Calculated properties

crystal, space group, system, theory, remark, result
a-Si3N4 surface at coverages of 4.3 nm⁻² for NH2 and 4.3 nm⁻² for NH, -, "etch step (*N)3Si(NH2) + HF(g) → (*N)2SiF(NH2) + *NH (HF breaking the Si-N back bond), initial d(Si-N) = 1.73, 1.73, 1.79, 1.79 Å at the reacting Si, 1.79 Å bond broken, cell area 1.16 nm²", HSE06-D3(BJ)//r2SCAN+rVV10, "not checked against measurements; one patch of a glass that a learned potential made; one site of one small amorphous model; the surface is metastable, as it has a lower form", energy of adsorption before reaction (negative = favourable) -0.72 eV; reaction energy from separated reactants to product at the most favorable site found -1.98 eV
"a-InGaZnO4 (low density, 4.75 g/cc)", -, "In atom (bonded to 4 O; 3.88 Å from the defect) at interstitial H (charge -1; as a hydroxyl; nearest metals Zn at 2.6 Å, In at 2.8 Å, In at 2.8 Å, Zn at 2.9 Å and Zn at 3.1 Å)", HSE06 on r2SCAN geometries, "such values missed their lab check, which had only other elements; a learned potential made the glass; it may ionize in a larger cell; metals trap two of the electrons, and in HSE06 such forms are almost never as stable as charge +1", C_Q (e²qQ/h) of ¹¹⁵In -292 MHz
reaction cyclo[C(CC)CCHCHCH]* → CCHCHCHCCC* on Al/Co-terminated CoAl(110), -, -, RPBE//rev-vdW-DF2, -, barrier height from the adsorbed reactant to the transition state 0.81 eV
wurtzite-type GaN with Sc substituting 16.7% of the cations in c-axis-oriented columns, -, "mechanically free, Ga40Sc8N48 cell, homogeneous polarity inversion along the layered hexagonal pathway", r2SCAN+rVV10, -, Ps along c (ΔP/2) 125.4 μC/cm²; average anion displacement relative to the cations 1.233 Å; path-averaged dynamical charge of the anion -2.99 e
polar orthorhombic zirconia, -, "Si incorporated on the O sublattice, Wyckoff position 4a, coordinated by 3 Zr and 1 O at 2.23 Å on average, most favourable growth limit, μ_Si − μ_Si(element) = -0.07 eV and μ_O − μ_O(element) = -4.64 eV", r2SCAN with HSE06 band edges, not checked against measurements, formation energy at the VBM for charge state -2 14.34 eV
Li3Zn2Sn4, P63/mmc, r2SCAN structure, HSE06 + Boltzmann transport with a constant mean free path, not checked against measurements, "transverse orbital magnetoresistance Δρ/ρ at Bλ = 100 T nm (averaged over three axes) 3.6 %; transverse orbital magnetoresistance Δρ/ρ at Bλ = 1000 T nm (averaged over three axes) 65 %; longitudinal orbital MR ratio [ρ(B) − ρ(0)]/ρ(0) at Bℓ = 100 T nm, three-axis mean 1.2 %; longitudinal orbital MR ratio [ρ(B) − ρ(0)]/ρ(0) at Bℓ = 1000 T nm, three-axis mean 13 %"
amorphous SiO2 with 4.1 OH per 100 Å² of surface, -, "reaction O-[C4H12NSi]* + Hf(MeCp)2Me2 → O-Hf(MeCp)2Me* + [C4H12NSi]Me (Hf(MeCp)2Me2 = dimethylbis(methylcyclopentadienyl)hafnium) at a full inhibitor layer of bis(dimethylamino)dimethylsilane (bound by SiMe2(NMe2)2 + H* → SiC4H12N* + C2H7N; 2.1 per nm²), A = 1.45 nm², P = 10 Pa", transition-state theory on optB88-vdW//r2SCAN+rVV10, "not checked against measurements; a higher saddle may lie on the way; from a constrained structure, not a true saddle; one patch of a glass that a learned potential made; the slab has a lower form; with estimated vibrations", "lg(k/s⁻¹) for the reaction starting from the adsorbed state, 250 °C -16.0"
the gas-phase reaction Mg(allyl)2 → Mg(allyl) + allyl, -, -, a collision-limit estimate on CCSD(T)//PBE0-D3(BJ), not checked against measurements; the program warned about an electronic state, log₁₀ of the upper-bound high-pressure-limit rate coefficient in s⁻¹ at 200 °C -5.0; log₁₀ of the upper-bound high-pressure-limit rate coefficient in s⁻¹ at 300 °C -0.8; log₁₀ of the upper-bound high-pressure-limit rate coefficient in s⁻¹ at 400 °C 2.1